An oxygen divacancy in rutile germanium dioxide (space group P42/mnm) (charge +1, spin 1/2, about C2h symmetry, nucleus: O with 3 Ge at 1.87 to 1.92 Å, 4.45 Å from the atom with the most spin, mean of 2 alike) was studied in PBEsol on HSE06 geometries, where its Fermi contact hyperfine coupling a_iso of ¹⁷O equals -3.96 MHz, its anisotropic part b of the ¹⁷O hyperfine interaction (A∥ = a_iso + 2b) equals -0.48 MHz, its ¹⁷O nuclear quadrupole coupling e²Qq/h equals 7.77 MHz and its net spin within the atom's Voronoi cell equals 0.003 electrons.